bare Pt(111), Ga atom (in C2H6Ga; bonded to 2 C, and to 3 Pt of the surface) of the adsorbed product of the step GaMe3 → GaMe2* + Me*, coverage 0.94 per nm²; r²SCAN+rVV10 (remark: the program warned about the relaxation's electronic state; the product may have lower forms); shortest bond length Ga-C: 1.98 Å; longest bond length Ga-C: 1.99 Å; shortest bond length Ga-Pt (to the surface): 2.55 Å; longest bond length Ga-Pt (to the surface): 2.72 Å; height above the adsorbate-free surface's top heavy atom: 2.1 Å